* amorphous phase of Rh₆₅Ta₃₅, melt-and-quench method: PBEsol (remark: a learned potential made the glass) density of states at the Fermi level 0.68 states/(eV atom)
* single Ag impurity atom in fluorosilicate glass (FSG) (SiOF) with 7% F, charge q = -1, EF − E_VBM = Eg/2, mean of the per-cell minimum-energy sites: PBEsol on r2SCAN geometries (remark: not checked against measurements; the glass is a bond-switching model) solution energy (against bulk Ag) 4.63 eV, solution energy (against a free Ag atom) 1.54 eV